gas-phase proton-transfer reaction Al(CH3)ClF + HF → AlClF2 + CH4 by r2SCAN-D4//ωB97X-D3(BJ) (remark: the same calculation in ωB97M-V missed its lab check on activation energies) → activation enthalpy at 298 K (from separated reactants, singlet path) -38.4 kJ/mol